DFT results

Task: estimate the r2SCAN result for monoclinic C$_6$H$_{10}$O$_6$ in C2 (under 2 GPa pressure) (remark: doubtful).
Answer: CBM effective mass 7.55 m₀

Task: estimate the PBEsol+D3 result for hexagonal nitrogen (N) in P6$_3$/mmc (ε$_{biax}$ = +2% in the (0001) plane) (remark: doubtful).
Answer: hole eff. mass (directional harmonic avg.) 3.317 m₀

Q: What does r2SCAN+D3(BJ) give for orthorhombic MoSe$_8$Ta$_3$ in Imm2 (ε_[100] = +1%, uniaxial)?
A: The unit-cell edge length a is 3.452 Å, the unit-cell edge length b is 25.80 Å, the c is 5.908 Å, the calculated density is 8.021 g/cm^3, the average nearest-neighbor distance ⟨d$_{NN}$⟩ is 2.570 Å and the shortest Mo–neighbor distance in the first coordination shell is 2.550 Å.

Task: estimate the PBEsol result for rhombohedral Co$_2$Fe$_2$Pd$_3$ in R3m (ε$_{biax}$ = +2.4% in the (0001) plane).
Answer: unit-cell edge length a 2.732 Å, c 42.47 Å, calculated density 9.957 g/cm^3, average nearest-neighbor distance ⟨d$_{NN}$⟩ 2.463 Å, shortest Pd–neighbor distance in the first coordination shell 2.588 Å and distance from palladium to the furthest atom in its first coordination sphere 2.796 Å

Q: What does B3LYP give for SnTiBr6 in Fm-3m?
A: The calculated smallest direct gap is 2.488 eV and the median optical excitation energy is 4.000 eV.

Task: estimate the r2SCAN result for rhombohedral HgS$_2$Te$_2$Zn$_3$ in R3m.
Answer: formation enthalpy -0.55 eV/atom

Task: estimate the HSE06 result for orthorhombic Nb$_2$Ti in Cmcm (ε$_{biax}$ = +1% in the (100) plane).
Answer: mean density of states in a window of roughly ±0.2 eV centred on E$_F$ 1.014 states/eV per atom, strain energy per atom 2.336 meV per atom and direction-averaged in-plane stress σ$_{ip}$ (positive for tension) 2.022 GPa

Q: What does WC give for trigonal CrH$_6$K$_2$Li in P-3m1?
A: The largest atomic spin magnetic moment is 2.651 μ_B, the MAE per atom (> 0 for easy axis) is -0.009 meV per atom, the uniaxial magnetocrystalline anisotropy constant K$_u$ (positive for easy axis) is -0.100 MJ/m³ and the orbital moment of the most magnetic element is -0.021 μ_B.